{"compound": "amorphous SiO2 with a surface OH concentration of 4.1 × 10¹⁴ cm⁻²", "system": "etch step (*O)SiF3 + HF(g) + MeOH(g) → *OH + CH3OH(g) + SiF4(g) (HF breaking the last Si-O back bond, with MeOH as the proton's relay; once the site has reacted with 2 HF), Si site, reactant r(Si-F) = 1.56, 1.57, 1.57 Å and r(Si-O) = 1.60 Å, rupture of the 1.60 Å bond, A_cell = 1.45 nm²", "method": "rev-vdW-DF2//r²SCAN+rVV10", "remark": "r2SCAN+rVV10 missed its lab check on barriers; a better way to the gas may need less; a higher saddle may lie on the way; a lower path may exist; one patch of a glass that a learned potential made; one site of one small amorphous model; the saddle covers only a later part of the step; the surface is metastable, as it has a lower form", "overall barrier (largest rise from any state to a later one, desorption included) [eV]": 1.41}
{"compound": "inward N diffusion at the C54 TiSi2(131) surface with Si/Ti termination", "system": "axes a < b < c, the most weakly bound atom of an adsorbed layer of 9.5 N atoms/nm² (7 per cell), with the others left on the surface, from its most stable site up to 2.15 Å deep to that 2.15 to 4.3 Å deep", "method": "RPBE on rescaled rev-vdW-DF2 geometries", "remark": "not checked against measurements; the layer reconstructs the surface, and other reconstructions may be lower", "overall barrier (without zero-point energy) [eV]": 1.98}
{"compound": "fluorinated monoclinic HfO2(-111), with 18.3 F per nm²", "system": "ligand transfer F* + SnCl4 → Cl* + SnFCl3, which hands Cl to a top Hf atom (originally bonded to 5 F and 3 O), 1.31 nm² cell", "method": "rev-vdW-DF2//r²SCAN+rVV10", "remark": "r2SCAN+rVV10 missed its lab check on barriers; a higher saddle may lie on the way; a lower path may exist; a more strongly bound state lies off this path; the saddle may be that of another motion; the starting site has a lower form; the surface is metastable, as it has a lower form", "overall barrier (largest rise from any state to a later one, desorption included) [eV]": 1.14}
{"compound": "fluorinated α-Al2O3(0001), with 10.2 F per nm²", "system": "ligand transfer F* + SiCl2(CH3)2 → Cl* + SiFCl(CH3)2, which hands Cl to a top Al atom (originally bonded to 2 O and 2 F), 1.37 nm² cell", "method": "HSE06-D3(BJ)//r²SCAN+rVV10", "remark": "r2SCAN+rVV10 missed its lab check on barriers; a more strongly bound state lies off this path; the starting site has a lower form", "overall barrier (largest rise from any state to a later one, desorption included) [eV]": 0.53}
{"compound": "outward N diffusion at Ru(10-11)", "system": "adsorbate density 4.5 N nm⁻² (3/cell), subsurface-to-surface path of the weakest-bound atom between its lowest-energy sites, initial depth up to 2.15 Å, remaining adsorbates on the surface", "method": "rev-vdW-DF2", "remark": "not checked against measurements", "overall barrier (without zero-point energy) [eV]": 0.01, "zero-point correction to the barrier [eV]": -0.01, "rate prefactor (300 °C) [s⁻¹]": 5.8e+12}
{"compound": "RuAl(110) with 1.0 Br per nm² on the terrace", "system": "etch step *RuBr + *Br → RuBr2(g) (the Ru is an adatom, and takes Br from the terrace), 1.00 nm² surface cell", "method": "rev-vdW-DF2//r²SCAN+rVV10", "remark": "not checked against measurements; a higher saddle may lie on the way; its electronic state is in doubt; r2SCAN+rVV10's magnetism here may be an artefact; the open-shell product is less sure", "overall barrier (largest rise from any state to a later one, desorption included) [eV]": 5.36}
{"compound": "hydroxylated β-Ga2O3(010) surface (5.8 terminal OH nm⁻², 5.8 bridging OH nm⁻²)", "system": "reaction O-H* + Ga(NEt2)3 → O-Ga(NEt2)2* + HNEt2 (first ligand exchange), 1.37 nm² surface cell", "method": "rev-vdW-DF2//r²SCAN+rVV10", "remark": "r2SCAN+rVV10 missed its lab check on barriers; other bonds change too; the path ends above the lowest product, and the step's own rise may be far lower", "overall barrier (largest rise from any state to a later one, desorption included) [eV]": 1.60}
{"compound": "migration of atomic nitrogen into the Mo(321) stepped surface", "system": "10.8 N/nm² adlayer (6/cell), weakest-bound atom, subsurface ≤ 2.15 Å deep → 2.15–4.3 Å deep, most stable site of each range, rest on the surface", "method": "RPBE on rescaled rev-vdW-DF2 geometries", "remark": "not checked against measurements; metastable, as a structure with another adatom moved lies lower; a whole plane shifted sideways, so it may depend on the slab's size", "overall barrier (without zero-point energy) [eV]": 1.73}
{"compound": "hydroxylated wurtzite ZnO(10-10) with 3.0 terminal OH, 3.0 bridging OH and 3.0 H2O per nm²", "system": "reaction O-H* + SiH2(NEt2)2 → O-SiH2(NEt2)* + HNEt2 (first ligand exchange), 1.34 nm² surface cell", "method": "RPBE//r²SCAN+rVV10", "remark": "r2SCAN+rVV10 missed its lab check on barriers; a higher saddle may lie on the way; a lower path may exist; the path ends above the lowest product, and the step's own rise may be far lower", "overall barrier (largest rise from any state to a later one, desorption included) [eV]": 1.18}
{"compound": "migration of atomic hydrogen into the Rh(211) stepped surface", "system": "1.4 H atoms/nm², from the lowest-energy site within 2.15 Å below the surface to the lowest-energy site at a depth of 2.15–4.3 Å", "method": "RPBE on rescaled rev-vdW-DF2 geometries", "remark": "the same calculation in rev-vdW-DF2 missed its lab check", "overall barrier (without zero-point energy) [eV]": 0.51}